compound  space group  system  method  remark  formation energy (E_F = E_g/2) [eV]
2H-AgCoO2  P63/mmc  interstitial Co, in the growth that favours it most  r²SCAN with HSE06 band edges  further charges may be stable  4.31
wurtzite GaN  P63mc  interstitial Au, in the growth that favours it most  r²SCAN with HSE06 band edges  further charges may be stable  7.53
2H-molybdenum sulfoselenide  P6₃mc, hexagonal  vacant Mo site, in the growth limit that most favours this defect  r²SCAN+rVV10 with HSE06 band edges  -  3.93
strontium tin oxide  Cmcm, orthorhombic  La at the Sr position, in the growth limit that most favours this defect  r²SCAN with HSE06 band edges  -  -0.66